Simulation summary

adsorbed Mo atom on the mixed Mo/Si termination of C11b MoSi2(110), unreconstructed surface; PBEsol + transition-state theory with r2SCAN vibrations (remark: the same calculation in r2SCAN missed its lab check on pure metals' adatoms; its lowest form is Mo on Si's site plus Si adatom; this ideal face wouldn't be stable in equilibrium); base-10 logarithm of the defect diffusion coefficient (cm²/s) across [-110] at 300 °C -17.5
adatom of silicon on the Si-terminated (112) facet of the C11b phase of WSi2, surface atoms displaced to the lowest-energy structure found in the as-cut cell; r2SCAN + transition-state theory with r2SCAN vibrations (remark: this method missed its lab check on pure metals' adatoms; this form of the face wouldn't be stable in equilibrium); base-10 logarithm of the defect diffusion coefficient (cm²/s) across [11-1] at 300 °C -7.4